Simulation summary

RPBE gives magnesium diffusion along the Σ=5 (001) twist boundary of face-centred cubic Cu (remark: the same calculation in r2SCAN missed its lab check) an E_m of the Mg interstitial/interstitialcy along [310] of 0.77 eV and an E_m of the Mg interstitial/interstitialcy along [-130] of 0.76 eV.
r2SCAN predicts that migration of Mg along a Σ3 [1-10](112) symmetric tilt grain boundary in fcc-Al (remark: this method missed its lab check; may depend on the cell's width) has an E_m of the Mg interstitial/interstitialcy along [1-10] of 0.81 eV.